First-principles data

Compound, Symmetry, Case, Method, Remark, Computed band gap Eg [eV], expt.
HfTi2GeO8, #65, -, DFT (LDA), -, 1.8, -
CaAl2Te4, #125, "biaxial ε∥ = -1%, (001) plane", DFT-HSE06, -, 2.0, -
Ga4PAsSb2, #25, with the lattice vectors of In4PAsSb2, DFT-PBEsol, -, 0.0, -
Sr2ScAgF8, #139, -, DD-RSH-CAM, -, 8.9, -
Be2Zn3S4Se, I-4m2, -, DFT-HSE06, -, 3.9, -
Na2CaMgAs2, #115, -, DFT-HSE06, -, 1.6, -
Ga5P4Sb, R3m, at 4.5 GPa, evGW0@r²SCAN, doubtful, 0.9, -
La2AsTe, #166, "biaxial ε∥ = -1%, (11-20) plane", DFT-HSE06, -, 0.0, -
Li2CdSnSe4, I-42m, -, DFT (LDA), -, 1.1, Li2CdSnSe4 (orthorhombic): band gap = 2.2 eV
PtAu2, #164, -, HISS, -, 0.0, -
Nb5In, #123, "biaxial ε∥ = +1.2%, (001) plane", DFT-PBEsol, -, 0.0, -
Ga2AlPSb2, #156, with the lattice vectors of Ga2AlPAs2, mTASK, -, 0.9, -
PtTe5, #2, -, DFT-HSE06, -, 0.0, -
Cd2Sn2As3Sb, #5, -, DFT (LDA), -, 0.0, -
Al7P4Sb3, R3m, -, r²SCAN+rVV10, -, 0.5, -
AlCo3Ge2, #191, with the lattice vectors of SnCo3Ge2, r²SCAN+rVV10, -, 0.0, -